Calculated properties

compound; system; theory; remark; result
polar o-phase (Pca21) HfO2 (001) film with 6 layers of metal ions and vacuum on both sides; polar c axis, 1×2 supercell, 2 OH⁻ adsorbed on the positive surface and as many H⁺ on the negative, 1 Mg substituting for Hf and 1 O vacancy, all per 52 Å² cell, dopants in the central layers; one-shot HSE06 on r2SCAN+rVV10 orbitals and geometries; "not checked against measurements; the doped film is only metastable"; solution energy (taking up rock-salt MgO and giving off monoclinic HfO2) 0.711 eV per Mg
surface reaction CH3NH_ads → CH2NH_ads + H_ads on RhAl(110), Al/Rh termination; -; r2SCAN+rVV10//rev-vdW-DF2; not checked against measurements; reaction energy (each species adsorbed separately) 0.13 eV
adsorbate-free Ru(0001); C atom (bonded to 2 H and C, and to 2 Ru of the surface) of intact adsorbed (2,4-dimethylpentadienyl)(ethylcyclopentadienyl)ruthenium, surface coverage 0.99 nm⁻²; r2SCAN+rVV10; partly dissociated, with a bond stretched by over 18%; "shortest bond length C-H 1.11 Å; longest bond length C-H 1.16 Å; bond length C-C 1.50 Å; shortest bond length C-Ru (to the surface) 2.14 Å; longest bond length C-Ru (to the surface) 2.45 Å; height above the adsorbate-free surface's top heavy atom 1.9 Å"
a-Si3N4 with an areal density of 4.3 per nm² for NH2 and 4.3 per nm² for NH; "trichloro(cyclopentadienyl)hafnium adsorbed on a full inhibitor layer of acetic acid (bound by AcOH + NH2* → C2H3O2* + NH3; 4.3 per nm²), simulation cell cross-section 1.16 nm²"; ωB97M-V//r2SCAN+rVV10; "not checked against measurements; one patch of a glass that a learned potential made; the slab has a lower form"; molecular adsorption energy (negative if bound) -1.27 eV
the Si vacancy on Lu-terminated CrB-type LuSi(010); ideal cut, lowest-energy termination; r2SCAN; "not checked against measurements; uses lower magnetic states in which it wasn't relaxed; this ideal face wouldn't be stable in equilibrium"; "Vineyard attempt frequency (across [001]) 38 THz; magnitude of the saddle's imaginary frequency (across [001]) 2.8 THz"
scandium-doped wurtzite GaN (33.3% of cation sites); uniform switching path through layered-hexagonal, (0001) film, ε_biax = +1%, one quasirandom Ga32Sc16N48 cell; LDA; -; spontaneous polarization (half the charge switched along c) 112.9 μC/cm²
Heusler InNi2Mg; monocrystalline, zero surface specularity, mean over crystallographic orientations; r2SCAN + spin-orbit coupling + a Boltzmann size-effect model; "not checked against measurements; its bulk resistivity comes from a calculation that missed its lab check"; "square-wire resistivity at 295 K (5 nm wide) 22.8 μΩ cm; square-wire resistivity at 295 K (10 nm wide) 14.9 μΩ cm; square-wire resistivity at 295 K (20 nm wide) 10.8 μΩ cm; square-wire resistivity at 295 K (50 nm wide) 8.24 μΩ cm"
bare Si(100), with buckled dimers (p(2×2)); "surface Si atom (bonded to 3 Si, and to C of the adsorbate; 0.4 Å below the adsorbate-free surface's top heavy atom) beside intact adsorbed HCHO, coverage 0.85 per nm²"; PBEsol ΔSCF on r2SCAN+rVV10 geometries; -; "core-level Si 2p3/2 binding energy (from the vacuum level of the adsorbate-free surface, calibrated to one measured line) 104.16 eV; core-level Si 2p3/2 binding-energy shift (relative to the substrate's own line) -0.18 eV"